* fcc Sn, (111)-oriented surface, 5.6 Å slab: r²SCAN D(E) averaged from about 0.2 eV below to about 0.2 eV above E$_F$ 0.348 states/eV per atom
* Ni$_3$Pd (No. 47), (110)-oriented surface, 4.1 Å slab: MEAM (force field) surface formation energy 1.51 J m⁻²
* Sr$_2$Li$_2$CTe (No. 31), (100)-oriented surface, 6.2 Å slab: PBE+D3(BJ) (remark: doubtful: the gap is so narrow that the bands may be crossed or inverted) calculated electronic band gap 0.08 eV
* ScPO4 (I-4), (100) surface, 14.3 Å film: GGA-PBE ionization potential (IP) 6.82 eV
* MoP (No. 194): GGA-PBEsol D(E) averaged from about 0.4 eV below to about 0.4 eV above E$_F$ 0.416 states/eV per atom
* K5Cl3Br2 (R-3m): PBE+D3 (remark: doubtful: it includes the strain energy of another functional's geometry) formation energy -2.04 eV atom⁻¹
* AlSc$_2$InO$_6$ (No. 8): GGA-PBE calculated density 4.253 g/cm³, mean NN distance 1.930 Å, unit-cell edge length a 13.11 Å, b-axis length 3.240 Å, length of lattice vector c 6.191 Å, β (conventional cell) 103.3 deg
* Ta2WSi6 (C222): GGA-PBE minimum optical phonon frequency ω$_{min}$ at the Γ point (imaginary modes negative) 121.9 cm^-1
* zincblende InAs (No. 216), Pb incorporated on the In sublattice (PbIn), 1 out of 16: GGA-PBE (remark: doubtful: it includes the strain energy of another functional's geometry) ΔE$_{sub}$ 1.07 eV
* GaAlO3 (Pmn21), (100) surface, 9.2 Å film: GGA-PBEsol mean NN distance 1.759 Å, slab thickness between the outermost nuclei 8.154 Å, min. internuclear distance 1.713 Å
* MoSiC$_2$ (No. 156), (11$\bar{2}$0)-oriented surface, 9.4 Å slab: GGA-PBE mean NN distance 1.901 Å, slab thickness between the outermost nuclei 8.034 Å, min. internuclear distance 1.811 Å
* beta-Si$_3$N$_4$ (No. 176), C incorporated on the N sublattice (CN) (site 1 of 2), C doping level: 6.25%: GGA-PBEsol net spin magnetisation per cell 0.999 μ_B, largest local spin magnetic moment μ$_{spin}$ 0.349 μ_B